Simulation summary

## Fe$_3$Ru$_3$Zr$_2$HfSi$_3$ [Imm2, No. 44]
r²SCAN results
heat of formation: -0.52 eV atom⁻¹

## Al$_4$Co$_3$Pt [P4/mmm, No. 123]
LDA results
heat of formation: -0.73 eV atom⁻¹

## Al$_6$P$_4$AsSb [P3m1, No. 156]
LDA results
remark: doubtful: it includes the strain energy of another functional's geometry
heat of formation: -0.46 eV atom⁻¹

## Ni$_2$Ta [P6/mmm, No. 191]
MACE-MPA-0 (machine-learned potential) results
heat of formation: -0.21 eV atom⁻¹

## AgLaTe$_2$ [P2$_1$2$_1$2$_1$, No. 19]
HSE06 results
heat of formation: -1.20 eV atom⁻¹

## Sc$_2$SiAl [Pmma, No. 51]
LDA results
remark: doubtful: it includes the strain energy of another functional's geometry
heat of formation: -0.56 eV atom⁻¹

## Pb$_3$HgS$_2$Te$_2$ [Cm, No. 8]
HSE06 results
heat of formation: -0.32 eV atom⁻¹

## AlClI$_2$ [P1, No. 1]
vdW-DF3-opt1 results
heat of formation: -1.22 eV atom⁻¹

## Al$_4$AuSi [P4/mmm, No. 123]
PET-OMat-S (machine-learned potential) results
heat of formation: -0.17 eV atom⁻¹

## Ga$_5$NAs$_4$ [I$\bar{4}$, No. 82]
HSE06 results
heat of formation: -0.38 eV atom⁻¹

## LuNaTe$_2$ [R$\bar{3}$m, No. 166]
OFR2 results
heat of formation: -1.37 eV atom⁻¹

## CdCu$_2$GeSe$_2$Te$_2$ [Fmm2, No. 42]
LDA results
remark: doubtful: it includes the strain energy of another functional's geometry
heat of formation: -0.18 eV atom⁻¹